Within r2SCAN, CoMnCr4S8 (space group F-43m) is found to have a Curie temp. of 185 K, a magnetic transition temperature from mean-field theory (MFT) of 269 K, a paramagnetic Curie–Weiss temperature of -55 K, a magnon band width of 80 meV, a spin-wave stiffness constant D of 97 meV Å² and an A_ex of 2.2 pJ/m.
CsCr2TiO8 (space group C2/m) was studied in r2SCAN, where its Curie temp. equals 100 K, its spin-wave stiffness constant D equals 175 meV Å² and its A_ex equals 0.33 pJ/m.
Within r2SCAN, AgTi₂S₄ (space group C2/m, monoclinic) is found to have a Curie temp. of 23 K, a magnetic transition temperature from mean-field theory (MFT) of 46 K, a paramagnetic Curie–Weiss temperature of 46 K and a magnon band width of 213 meV.
Within r2SCAN, CaYIrO6 (space group P-31c) is found to have a Curie temp. of 125 K, a spin-wave stiffness constant D of 119 meV Å² and an A_ex of 0.77 pJ/m.
Within r2SCAN, La2Ni9Al (space group Cmmm) is found to have a Curie temp. of 126 K, a magnetic transition temperature from mean-field theory (MFT) of 172 K and a paramagnetic Curie–Weiss temperature of 172 K.
TlCr₂V₃S₈ (space group Cm, monoclinic) was studied in r2SCAN, where its Curie temp. equals 148 K, its magnetic transition temperature from mean-field theory (MFT) equals 365 K, its paramagnetic Curie–Weiss temperature equals 142 K and its magnon band width equals 224 meV.
Within r2SCAN, Hf₂Co₂In (space group Immm, orthorhombic) is found to have a Curie temp. of 142 K, a spin-wave stiffness constant D of 453 meV Å² and an A_ex of 3.3 pJ/m.
Within r2SCAN, TiNb₂In₂ (space group R3̄m, rhombohedral) is found to have a Curie temp. of 55 K, a magnetic transition temperature from mean-field theory (MFT) of 70 K, a paramagnetic Curie–Weiss temperature of 70 K, a spin-wave stiffness constant D of 567 meV Å² and an A_ex of 1.3 pJ/m.
VOF2 (space group P1) was studied in r²SCAN+U, where its Curie temp. equals 17 K.
Within r2SCAN, Ti₄ZnBi₂ (space group I4/mcm, tetragonal) is found to have a Curie temp. of 279 K, a magnetic transition temperature from mean-field theory (MFT) of 424 K and a paramagnetic Curie–Weiss temperature of 424 K.
Ti₃Ni₂RhGa₃ (space group P6̄2m, hexagonal) was studied in r2SCAN, where its Curie temp. equals 50 K.
Within r²SCAN+U, EuNb₂V₂O₁₁ (space group R3̄m, rhombohedral) is found to have a Curie temp. of 0.44 K, a magnetic transition temperature from mean-field theory (MFT) of 0.61 K, a paramagnetic Curie–Weiss temperature of 0.61 K, a magnon band width of 0.064 meV, a spin-wave stiffness constant D of 0.28 meV Å² and an A_ex of 0.00 pJ/m.
Within r2SCAN, Sc₂Zr (space group R32, rhombohedral) is found to have a Curie temp. of 78 K, a magnetic transition temperature from mean-field theory (MFT) of 96 K and a paramagnetic Curie–Weiss temperature of 44 K.
Within r2SCAN, Sc₃ZnAl (space group Cmcm, orthorhombic) is found to have a Curie temp. of 271 K, a spin-wave stiffness constant D of 528 meV Å² and an A_ex of 2.7 pJ/m.
Within r2SCAN, Ti3Nb3Sn2 (space group Pmm2) is found to have a Curie temp. of 147 K, a magnetic transition temperature from mean-field theory (MFT) of 296 K and a paramagnetic Curie–Weiss temperature of 290 K.
Within r2SCAN, Sr2CaRuO6 (space group Fm-3m) is found to have a Curie temp. of 139 K, a spin-wave stiffness constant D of 123 meV Å² and an A_ex of 0.71 pJ/m.